1. 2×1 reconstruction of the clean Si(001) surface, reaction SiH2(g) → SiH2* (addition to dangling bonds; the Si atom bridges the two sites) at the two atoms of one dimer (bare Ge and bare Ge), A = 2.36 nm² per surface cell: RPBE//r²SCAN+rVV10 (remark: not checked against measurements; a structure isn't fully relaxed) reaction energy with the separated reactants as the zero of energy, to the product -2.42 eV
2. H atom transfer from adsorbed SiH3 to the Si-terminated C54-TiSi2(111) surface, leaving SiH2*: harmonic transition-state theory on rev-vdW-DF2 (remark: this method missed its lab check on barriers) log10 of the forward rate constant in s⁻¹ at 200 °C 10.9, log10 of the forward rate constant in s⁻¹ at 300 °C 11.3, log10 of the forward rate constant in s⁻¹ at 400 °C 11.5, base-10 logarithm of the per-site reverse rate constant in s⁻¹ at 300 °C and unit coverages 9.4
3. one Ni atom on free-standing monolayer 1H-MoS2 with two S vacancies, one in each face and as close as they can be: rev-vdW-DF2 on r²SCAN+rVV10 geometries (remark: the same calculation in r2SCAN+rVV10 missed its lab check; the top is a crossing of two electronic states) energy at the top of the pass-through barrier, relative to the atom far from the sheet -1.98 eV, transition-state energy for passing through the sheet, relative to an adatom on the pristine sheet 1.44 eV
4. In-Ga-Zn oxide (amorphous, 4:1:1 metal atomic ratio), O atom (bonded to 2 In and 1 Ga; 2.88 Å from the defect) at an O vacancy holding one H (charge +1; as H on metal; the missing O was bonded to 2 In and 2 Ga; nearest metals Ga at 1.8 Å, Ga at 2.0 Å, In at 2.3 Å, In at 2.4 Å and Ga at 3.4 Å): HSE06 on r²SCAN geometries (remark: such values missed their lab check; a learned potential made the glass) ¹⁷O NMR quadrupolar coupling parameter C_Q 3.97 MHz
5. 5-cation-layer free-standing (110) slab of α-PbO2-structured GeO2 (Pbcn), indices in the a, b, c = 4.3, 5.3, 4.8 Å setting, adsorbate-free: r²SCAN+rVV10 (remark: not checked against measurements) mean bond length of surface oxygen with 2 cation neighbours 1.81 Å, avg. Bader charge of surface O (CN = 2) -1.20 e, mean bond length of surface oxygen with 3 cation neighbours 1.89 Å, avg. Bader charge of surface O (CN = 3) -1.27 e
6. the reaction C2H5* → C2H4* + H* on N/Ti-terminated TiN(100): RPBE//rev-vdW-DF2 energy barrier for the surface reaction from the adsorbed initial state 1.31 eV
7. isolated Ag adatom at a close-packed step edge of Mo(110): transition-state theory on PBEsol with r²SCAN+rVV10's prefactor (remark: the same calculation in r2SCAN+rVV10 missed its lab check on barriers) Γ_hop per path for step descent at 25 °C 15000 s⁻¹, Γ_hop per path for step descent at 100 °C 540000 s⁻¹, Γ_hop per path for step descent at 250 °C 3.2e+07 s⁻¹, Γ_hop per path for step descent at 400 °C 3e+08 s⁻¹
8. CH3CH(CH2)CH3 ligand loss from adsorbed Al(CH3CH(CH2)CH3)(acac) giving surface-bound Al(acac) and CH3CH(CH2)CH3 species on NiAl(110) (Al/Ni-terminated), acac: acetylacetonate: optB88-vdW//rev-vdW-DF2 (remark: this method puts whole depositions too far uphill) Δ_rE for separately adsorbed species 0.80 eV
9. ZrCp(NMe2)3 adsorbed on Ir(111), with a quarter layer of O in fcc hollows (2×2), adsorbed without dissociation, 0.98/nm²: rev-vdW-DF2 minimum Zr-O distance between adsorbate Zr and surface O 2.32 Å
10. 4H-SiC in P63mc, Si on C's site next to a vacancy of C, 4H polytype, charge -1, spin 1/2, on the quasi-cubic site of C and the quasi-cubic site of C, about C1 symmetry, nucleus: Si with 4 C at 1.87 to 1.89 Å, 3.17 Å from the atom with the most spin: DD-PBE0 on HSE06 geometries Voronoi spin population of the atom 0.005 electrons
11. AlRu in Pm-3m, carbon trapped by the aluminum vacancy, C coordinated by 4 Ru and 1 Al: PBEsol on rescaled r²SCAN geometries (remark: not checked against measurements; the lone vacancy reconstructs, with one Ru atom moved from its own site to a site of Al) binding energy of interstitial carbon to the vacancy excluding ZPE (positive for attraction) 1.17 eV, vacancy trap binding energy for the carbon interstitial (attraction positive, r2SCAN ZPVE included) 1.20 eV
12. interstitial H in amorphous InGaZnO4 of low density (5.24 g/cm³), 168-atom sample no. 2: HSE06 (relaxed in HSE06) + transition-state theory with r²SCAN prefactors (remark: a learned potential made the glass; the activation energy is too high, to judge by measurements) trap-limited defect diffusivity at 100 °C as log10(D in cm²/s), E_F at the CBM, trapping in charge state -1 -16.0, trap-limited defect diffusivity at 200 °C as log10(D in cm²/s), E_F at the CBM, trapping in charge state -1 -13.2, trap-limited defect diffusivity at 300 °C as log10(D in cm²/s), E_F at the CBM, trapping in charge state -1 -11.3, trap-limited defect diffusivity at 400 °C as log10(D in cm²/s), E_F at the CBM, trapping in charge state -1 -10.0
13. wurtzite AlN co-doped with Mg (8.33% of cation sites) and Si (8.33% of cation sites), zero external stress, random alloy modelled by one Al40Mg4Si4N48 SQS, no domain walls: r2SCAN (remark: the same calculation in r2SCAN+rVV10 missed its lab check) piezoelectric coefficient d33 5.2 pm/V, piezoelectric coefficient d31 -2.1 pm/V, piezoelectric coefficient d15 -2.6 pm/V, effective d33,f of a film clamped by its substrate, along c 3.97 pm/V
14. the aqueous cleavage of the Si-N bond of Si(OH)3-NH2 (a cluster model of silicon nitride) by water (helped by NH4⁺), 3 further explicit waters, etchant at 1 mol/L, associative path: r²SCAN-D4/SMD//B3LYP-D4 (remark: this method missed its lab check; ωB97M-V's Si-N barriers are far below those from measured etch rates) activation free energy at 25 °C (largest rise from the reactants or any earlier minimum) 21.1 kJ mol⁻¹, log10 of the Eyring rate constant per bond (s⁻¹) at 25 °C and 1 M etchant 9.1
15. NbF2Cl⁺ → Cl⁺ + NbF2 in the gas phase: ωB97M-V//ωB97X-D3(BJ) (remark: not checked against measurements) energy of dissociation at 0 K 9.03 eV
16. the gas-phase reaction SiMe3(OtBu) → SiMe3(OH) + Me2C=CH2: transition-state theory on CCSD(T)//PBE0-D3(BJ) (remark: not checked against measurements) log10 of the high-pressure-limit unimolecular rate constant k∞ in s⁻¹ at 200 °C -13.4, log10 of the high-pressure-limit unimolecular rate constant k∞ in s⁻¹ at 300 °C -8.6, log10 of the high-pressure-limit unimolecular rate constant k∞ in s⁻¹ at 400 °C -5.2
17. In-Ga-Zn oxide (amorphous, 2:1:2 metal atomic ratio), Zn atom (bonded to 4 O; 3.98 Å from the defect) at an O vacancy (charge 0; the missing O was bonded to 3 In and 1 Ga; nearest metals Ga at 1.6 Å, In at 1.9 Å, In at 2.4 Å, In at 2.4 Å and Ga at 3.5 Å): r2SCAN (remark: such values missed their lab check; a learned potential made the glass) ⁶⁷Zn NMR quadrupolar coupling parameter C_Q 24.8 MHz, quadrupolar asymmetry 0.29
18. the gas-phase dissociative ionization e⁻ + Si3H8 → SiH(SiH3)2⁺ + H + 2 e⁻: PBE0-D3(BJ)//ωB97X-D3(BJ) (remark: not checked against measurements) E_th (thermochemical, 0 K) 10.94 eV
19. dried non-crystalline SiO2 featuring exposed, strained Si sites and free OH groups at an areal density of 1.4 nm⁻², reaction [C6H5N]H* + MoCl5 → [C6H5N]MoCl4* + HCl at a full inhibitor layer of aniline (bound by aniline → C6H6N* + H*; 1.4 per nm²), less one molecule per cell,, 1.45 nm² slab cell, gas phase at 10 Pa: transition-state theory on HSE06-D3(BJ)//r²SCAN+rVV10 (remark: not checked against measurements; one patch of a glass that a learned potential made; the slab has a lower form; with estimated vibrations) log k (base 10, k in s⁻¹) for the surface reaction from the adsorbed state at 400 °C -3.0
20. cyclo[CCH(O)CH2CH2CCHCH2CH2]* + * → cyclo[CCH(O)CH2CH2CCHCH2CH]* + H* over Rh(111): harmonic transition-state theory on rev-vdW-DF2 (remark: this method missed its lab check on barriers) log10 of the forward rate constant in s⁻¹ at 200 °C 11.3, log10 of the forward rate constant in s⁻¹ at 300 °C 11.6, log10 of the forward rate constant in s⁻¹ at 400 °C 11.9, base-10 logarithm of the per-site reverse rate constant in s⁻¹ at 300 °C and unit coverages 7.0
21. gaseous SeHEt, name: ethylhydridoselenium: CCSD(T)//ωB97X-D3(BJ) (remark: not checked against measurements; the ion is at best metastable) EA_ad (anion is a loosely bound fragment complex) -0.33 eV, E(neutral) − E(anion) at the optimised anion geometry (weakly bound fragments) 2.28 eV
22. the aqueous cleavage of the Si-O bond of Si(CH3)3-OSi(OH)3 (a cluster model of a silylated oxide or low-k film) by HF2⁻ with NH4⁺, 3 further explicit waters, etchant at 1 mol/L, its parts already together, direct path with no adduct: r²SCAN-D4/SMD//B3LYP-D4 (remark: this method missed its lab check; the change with temperature is unreliable) log10(k_Eyring/s⁻¹) per bond at 80 °C with 1 mol/L pre-associated etchant 0.0
23. gaseous GaH2Me, name: dihydrido(methyl)gallium: ωB97M-V//ωB97X-D3(BJ) carbon 2p content of the orbital vacated by vertical electron removal 53 %, hydrogen 1s content of the orbital vacated by vertical electron removal 24 %, gallium 4p content of the orbital vacated by vertical electron removal 16 %, r_rms of the orbital vacated on vertical ionisation 1.7 Å
24. gas-phase ligand exchange between TiI4 and BCl3 to form TiClI3 and BCl2I: ωB97X-D3(BJ) ΔS_TS (298 K, 1 bar, singlet, step 1 of 2, vs. separated reactants) -158.4 J/(mol K), ΔZPE‡ relative to separated reactants (singlet path, step 1 of 2) 0.1 kJ mol⁻¹